Within r²SCAN+rVV10, the D0a TaNi3 (001)/tetragonal TaAs (101) interface is found to have an interfacial work of separation of 3.67 J m⁻², a shortest interatomic distance across the interface of 2.17 Å and a contact potential difference Φ(TaNi3) − Φ(TaAs) of 0.244 eV.
Within r²SCAN+rVV10 with HSE06 band edges, cubic SrN2O6 (110) on tetragonal CuInS2 (110) is found to have a VBM of SrN2O6 relative to CuInS2 of -3.85 eV and a CBM of SrN2O6 relative to CuInS2 of 0.748 eV.